| formula | space group | observed | theory | result |
|---|---|---|---|---|
| Na3BaSr2Bi3 | Amm2 | - | HSE06 | computed least direct gap 0.89 eV; computed band gap with spin-orbit coupling 0.38 eV; computed least direct gap with spin-orbit coupling 0.38 eV |
| strontium iridium gallium silicide (Sr2Ir2GaSi) | P4mm, no. 99 | - | r2SCAN | states at the Fermi level 0.47 per eV per atom |
| Ag2HgGeTe2Se2 | C2, no. 5 | - | r²SCAN+rVV10 | mean Bader charge (Ag) 0.23 e; mean Bader charge (Hg) 0.29 e; mean Bader charge (Ge) 0.74 e; mean Bader charge (Te) -0.19 e; mean Bader charge (Se) -0.56 e |
| C6H12N2O7Te | P-1, no. 2 | - | r²SCAN+rVV10 shifted to the HSE06 gap | refractive index at long wavelengths 1.72; electronic permittivity 2.96; refractive index at 589 nm 1.75; birefringence at long wavelengths 0.256; birefringence at 589 nm 0.286; Abbe number 29 |
| palladium silver silicide (Pd5AgSi) | P4/mmm, no. 123 | - | r2SCAN | volume 15.4 Å³ per atom |
| zinc chromium oxide (ZnCr2O6) | C2/m, no. 12 | - | r²SCAN+U | volume 12.3 Å³ per atom |
| strontium zirconium telluride (SrZrTe4) | Cmcm, no. 63 | - | r²SCAN+rVV10 | reflectance (450 nm) 38 %; reflectance (550 nm) 41 %; reflectance (633 nm) 36 %; reflectance (650 nm) 38 % |
| α-Li5AlO4 | - | Li5AlO4 (phase not stated): density 2.22 g/cm³ | r2SCAN | energy above hull 0.0 meV/atom; cohesive energy 4.68 eV/atom; density 2.29 g/cm³ |
| Mg-Pd-Au compound Mg4Pd5Au4 | I4/m, no. 87 | - | r2SCAN | states at the Fermi level 0.33 per eV per atom |
| cadmium gallium chloride (CdGaCl5) | C2/c, no. 15 | - | r²SCAN+rVV10 shifted to the HSE06 gap | refractive index at 589 nm (at 15° from a) 1.78; refractive index at 589 nm (along b) 1.79; refractive index at 589 nm (at 13° from c) 1.83 |
| SrNi4Ga2 | I4/mcm | - | r2SCAN | field gradient Vzz (Sr) 11.8 ×10²¹ V/m²; field gradient's asymmetry (Sr) 0.00; quadrupole coupling size (Sr) 86.8 MHz; highest NQR line (Sr) 14.5 MHz; field gradient Vzz (Ni) -2.38 ×10²¹ V/m²; field gradient's asymmetry (Ni) 0.37 |
| Pa2GeS6 | Pnnm, no. 58 | - | r²SCAN+rVV10 | formation energy -1.35 eV per atom |